We ran MACE-MPA-0 (machine-learned potential) on vacancy-ordered double perovskite Cl₆Rb₂W (space group Fm3̄m) and found that its E_f is -1.52 eV/atom. Experiment gives it a formation enthalpy of -1429 kJ/mol (single crystal, 298 K).
We ran r2SCAN-L on C₂HfTi₂ (space group Immm) and found that its volume per atom is 13.2 Å³/atom.